Computed values

amorphous InGaZnO4, O atom (bonded to 1 In, 1 Ga and 1 Zn; 3.57 Å from the defect) at an O vacancy holding one H (charge +1; as H on metal; the missing O was bonded to 1 In, 1 Ga and 2 Zn; nearest metals Ga at 1.9 Å, Zn at 2.3 Å, Zn at 2.4 Å, In at 2.5 Å and Zn at 3.2 Å) by HSE06 on r²SCAN geometries (remark: such values missed their lab check; a learned potential made the glass; the sign means little, as η is near 1) → quadrupole coupling C_Q of ¹⁷O 5.02 MHz